DFT results

When GaMgInO4 [R3m] is calculated with DFT (PBEsol), the E_f is -2.07 eV/atom.
We ran DFT (r2SCAN) on In4GaSb5 [Imm2, No. 44] (-1.2% axial strain in the [001] direction) and found that its d_max from Ga to its first coordination shell is 2.716 Å and its ⟨ε_⊥⟩ is 0.417 %.
When an ultrathin sheet of SnS2 is calculated with PET-OMat-S (machine-learned potential), the average in-plane Young's modulus Y_2D is 64.31 N/m.
When 2H-SiC [P63mc] is calculated with GW (G0W0 from PBE), the calculated bandgap is 3.08 eV. As measured, it has a band gap of 3.2 eV (2H).
We ran PET-MAD-S 1.6+D3(BJ) (machine-learned potential) on Cd3S2Se [P3m1, No. 156] (under biaxial strain of -1% in the (0001) plane) (remark: without LO-TO splitting) and found that its highest optical phonon frequency at Γ is 301 1/cm.
When ScAl3O6 [R3] is calculated with SevenNet-l3i5+D3(BJ) (machine-learned potential), the elastic tensor component C44 is 114.9 GPa, the Poisson's ratio (Voigt–Reuss–Hill average) is 0.274, the longitudinal wave speed c_L in a polycrystal is 9.712 km s⁻¹, the v_t (polycrystal) is 5.417 km s⁻¹ and the Θ_D (elastic) is 854.5 K.
We ran DFT (PBEsol) on an ultrathin sheet of GeSnS2Se2 (uniaxial strain of +1.2% parallel to the shortest primitive vector) and found that its m_e* is 0.37 mₑ.
We ran DFT (PBEsol) on V2O5 [Cmmm, No. 65] and found that its mass density is 3.788 g/cm^3, its avg. NN distance r_NN is 1.809 Å, its cell length a is 3.624 Å, its b lattice parameter is 12.15 Å, its unit-cell parameter c is 3.620 Å and its mean V-site bond distance (CN = 6) is 1.871 Å. When V2O5 (rhombic, Pmmn) is measured, the density is 3.357 g/cm³ (291 K).
When PdAuSn8 [C222, No. 21] (at 2 GPa) is calculated with DFT (PBEsol), the mean atomic volume is 23.9 Å^3/atom.
When PbCaZr2O6 [P4/mmm] is calculated with PBE0@PBE, the calculated bandgap is 4.91 eV.
When NbV [Cmmm, No. 65] (under biaxial strain of +2.4% in the (010) plane) is calculated with DFT (PBE), the DOS near E_F (about ±0.2 eV) is 1.776 states/eV per atom, the ⟨v_F⟩ is 3.735 10⁵ m/s, the strain energy E_s is 10.50 meV atom⁻¹ and the average of the two in-plane principal stresses (tension taken as positive) is 3.662 GPa.
We ran PBE+D3(BJ)+U on Zn6S2Se3Te [P3m1, No. 156] (under +4.5% shear between [0001] and [1-100]) and found that its m_e* is 0.14 mₑ.